Calculations on Zn migration by the interstitial mechanism in wurtzite BeO (space group P63mc) (path: the lowest for long-range travel within one plane, charge 0) with DFT-r2SCAN (remark: a rival form or path lies close; it may have changed its form; not checked against measurements) yield an Em at -2% biaxial (001) in-plane strain of 1.320 eV.